Simulation summary

PBEsol+SOC predicts that a palladium-on-copper substitution (PdCu) in β-CuCNS (P63mc) (1 in 8) (remark: doubtful) has a total magnetic moment per cell of 0.178 μB, a highest spin magnetic moment among all atomic sites of 0.061 μB and a maximum absolute m_orb over all atomic sites of 0.033 μB.
DFT-PBEsol gives a silver-on-magnesium substitution (AgMg) in antifluorite Mg2Ge (1 in 16) (remark: doubtful: the moment doesn't fit the electron count, so bands are partly filled on this k-mesh) a total magnetic moment per cell of 0.679 μB and a highest spin magnetic moment among all atomic sites of 0.025 μB.
DFT-PBEsol gives an antimony-on-tin substitution (SbSn) in CaLaAuSn (F-43m) (1 in 8) (remark: doubtful) a total magnetic moment per cell of 0.222 μB and a highest spin magnetic moment among all atomic sites of 0.009 μB.
DFT-r2SCAN predicts that a chromium-on-germanium substitution (CrGe) in CuInGeO4 (Cc) (1 in 4) has a total magnetic moment per cell of 2 μB.
DFT-PBEsol gives Ca substituting for Na in elpasolite Cs2NaLaCl6 (Fm-3m) (1 in 4) (remark: doubtful: the moment doesn't fit the electron count, so bands are partly filled on this k-mesh) a total magnetic moment per cell of 0.500 μB and a highest spin magnetic moment among all atomic sites of 0.041 μB.
DFT-PBEsol gives a neutral strontium vacancy (VSr) in Sr2MnTe2F2 (P-4m2) (28-atom cell) (remark: doubtful: the moment doesn't fit the electron count, so bands are partly filled on this k-mesh) a total magnetic moment per cell of 0.707 μB and a highest spin magnetic moment among all atomic sites of 3.857 μB.
vdW-DF2 gives a neutral lithium vacancy (VLi) in tetragonal antiperovskite Li2HOCl (40-atom cell) a total magnetic moment per cell of 0.999 μB and a highest spin magnetic moment among all atomic sites of 0.236 μB.
vdW-DF-C09 predicts that a hafnium-on-vanadium substitution (Hf_V) in Ag2VPO6 (C2/m) (1 in 4) has a total magnetic moment per cell of 0.997 μB and a highest spin magnetic moment among all atomic sites of 0.292 μB.
DFT-PBEsol gives a zinc-on-gallium substitution (ZnGa) in BaMnGa3 (P4/mmm) (1 in 18) (remark: doubtful) a total magnetic moment per cell of 0.000 μB and a highest spin magnetic moment among all atomic sites of 0.903 μB.
r²SCAN+D3(BJ)-ATM predicts that a hafnium-on-scandium substitution (HfSc) (site 3 of 3) in Sc2Se3 (R-3) (1 in 16) (remark: doubtful: the moment doesn't fit the electron count, so bands are partly filled on this k-mesh) has a total magnetic moment per cell of 0.505 μB and a highest spin magnetic moment among all atomic sites of 0.075 μB.
PBEsol+SOC gives a bismuth-on-magnesium substitution (BiMg) in zinc-blende MgTe (1 in 16) (remark: doubtful) a total magnetic moment per cell of 0.360 μB, a highest spin magnetic moment among all atomic sites of 0.102 μB and a maximum absolute m_orb over all atomic sites of 0.162 μB.
HLE17 predicts that an antimony-on-copper substitution (SbCu) in cuprite (Cu2O) (1 in 16) (remark: doubtful) has a total magnetic moment per cell of 1.999 μB.
r²SCAN+rVV10 predicts that a boron-on-oxygen substitution (BO) (site 2 of 3) in WAlO4 (C2/m) (1 in 24) has a total magnetic moment per cell of 1 μB and a highest spin magnetic moment among all atomic sites of 0.294 μB.
AM05 predicts that a neutral molybdenum vacancy (VMo) (site 1 of 2) in BaMoO3 (R-3m) (30-atom cell) (remark: doubtful) has a total magnetic moment per cell of 2.332 μB.
BEEF-vdW predicts that a germanium-on-gallium substitution (Ge_Ga) in GaVO4 (Cmcm) (1 in 6) has a total magnetic moment per cell of 0.999 μB and a highest spin magnetic moment among all atomic sites of 0.263 μB.
DFT-r2SCAN gives a nitrogen-on-oxygen substitution (NO) in LaYO3 (P6/mmm) (1 in 18) a total magnetic moment per cell of 1 μB.